RbHoS$_{2}$ (space group R-3m), at 600 kelvin | r²SCAN+rVV10 | cutoff frequency for 50% of the phonon heat transport in 100 nm grains 61 cm⁻¹ | cutoff frequency for 90% of the phonon heat transport in 100 nm grains 116 cm⁻¹
SrLa$_{2}$Se$_{4}$ (space group Fd-3m), at 600 kelvin | r²SCAN+rVV10 | cutoff frequency for 50% of the phonon heat transport in 100 nm grains 34 cm⁻¹ | cutoff frequency for 90% of the phonon heat transport in 100 nm grains 121 cm⁻¹
Mn2GeSe4 (space group I-42m), at 300 K | r²SCAN+rVV10 | cutoff frequency for 50% of the phonon heat transport in 100 nm grains 39 cm⁻¹ | cutoff frequency for 90% of the phonon heat transport in 100 nm grains 88 cm⁻¹
CaMgSnO$_{4}$ (space group Imma), at 300 kelvin | DFT-r2SCAN | cutoff frequency for 50% of the phonon heat transport in 100 nm grains 87 cm⁻¹ | cutoff frequency for 90% of the phonon heat transport in 100 nm grains 242 cm⁻¹
BaAsSe$_{3}$ (space group P2$_{1}$/c), at 600 kelvin | r²SCAN+rVV10 | cutoff frequency for 50% of the phonon heat transport in 100 nm grains 24 cm⁻¹ | cutoff frequency for 90% of the phonon heat transport in 100 nm grains 71 cm⁻¹
Ta$_{2}$RuPtSn$_{2}$ (space group I-42d), at 300 kelvin | DFT-r2SCAN | cutoff frequency for 50% of the phonon heat transport in 100 nm grains 72 cm⁻¹ | cutoff frequency for 90% of the phonon heat transport in 100 nm grains 136 cm⁻¹
molybdenum ditelluride (space group P-6m2), at 600 kelvin | r²SCAN+rVV10 | cutoff frequency for 50% of the phonon heat transport in 100 nm grains 61 cm⁻¹ | cutoff frequency for 90% of the phonon heat transport in 100 nm grains 99 cm⁻¹
CaYO(BO$_{3}$) (space group Pnma), at 300 kelvin | DFT-r2SCAN | cutoff frequency for 50% of the phonon heat transport in 100 nm grains 99 cm⁻¹ | cutoff frequency for 90% of the phonon heat transport in 100 nm grains 254 cm⁻¹
AcPaS$_{4}$ (space group P4/mmm), at 300 kelvin | r²SCAN+rVV10 | cutoff frequency for 50% of the phonon heat transport in 100 nm grains 63 cm⁻¹ | cutoff frequency for 90% of the phonon heat transport in 100 nm grains 211 cm⁻¹
RhAsSe (space group P2$_{1}$3), at 600 kelvin | DFT-r2SCAN | cutoff frequency for 50% of the phonon heat transport in 100 nm grains 107 cm⁻¹ | cutoff frequency for 90% of the phonon heat transport in 100 nm grains 183 cm⁻¹
Ca$_{2}$PtGaO$_{6}$ (space group P2$_{1}$/c), at 300 kelvin | DFT-r2SCAN | cutoff frequency for 50% of the phonon heat transport in 100 nm grains 88 cm⁻¹ | cutoff frequency for 90% of the phonon heat transport in 100 nm grains 203 cm⁻¹
Ba$_{2}$Sr$_{2}$BiSbO (space group I4mm), at 300 kelvin | r²SCAN+rVV10 | cutoff frequency for 50% of the phonon heat transport in 100 nm grains 55 cm⁻¹ | cutoff frequency for 90% of the phonon heat transport in 100 nm grains 164 cm⁻¹
FePdSbO6 (space group P-31c), at 600 K | r²SCAN+U | cutoff frequency for 50% of the phonon heat transport in 100 nm grains 106 cm⁻¹ | cutoff frequency for 90% of the phonon heat transport in 100 nm grains 288 cm⁻¹
PbFCl-type strontium fluoride chloride, at 600 kelvin | DFT-r2SCAN | cutoff frequency for 50% of the phonon heat transport in 100 nm grains 80 cm⁻¹ | cutoff frequency for 90% of the phonon heat transport in 100 nm grains 239 cm⁻¹
AgAuIn$_{2}$O$_{4}$ (space group P-6m2), at 600 kelvin | DFT-r2SCAN | cutoff frequency for 50% of the phonon heat transport in 100 nm grains 95 cm⁻¹ | cutoff frequency for 90% of the phonon heat transport in 100 nm grains 205 cm⁻¹
Cs$_{2}$CoS$_{2}$ (space group Ibam), at 300 kelvin | r²SCAN+rVV10 | cutoff frequency for 50% of the phonon heat transport in 100 nm grains 34 cm⁻¹ | cutoff frequency for 90% of the phonon heat transport in 100 nm grains 127 cm⁻¹